Simulation summary

With PBEsol ΔSCF on r2SCAN+rVV10 geometries, we obtain for a Co atom (in C11H10Co2O5; bonded to 4 C, and to 3 Al of the surface) of the adsorbed product of the step CCTBA → CO* + C11H10Co2O5* (CCTBA dissociates at its Co-C bond) on pristine Al(111) (0.91 nm⁻² coverage) (remark: not checked against measurements; the product may have lower forms; less sure for a transition metal in a compound) a core-level Co 2p3/2 binding-energy shift (relative to Co bonded to 5 C and Co in gaseous CCTBA, after adding the adsorbate-free surface's work function) of -3.04 eV.
With PBEsol ΔSCF on r2SCAN+rVV10 geometries, we obtain for a Co atom (in C6H5CoO; bonded to 6 C, and to 2 Pd of the surface) of the adsorbed product of the step CoCp(CO)2 → Co(C5H5)(CO)* + CO* on pristine Pd(111) (0.95 nm⁻² coverage) (remark: not checked against measurements; may be in another magnetic state; the product may have lower forms; less sure for a transition metal in a compound) a core-level Co 2p3/2 binding-energy shift (relative to Co bonded to 7 C in gaseous CoCp(CO)2, after adding the adsorbate-free surface's work function) of -2.47 eV.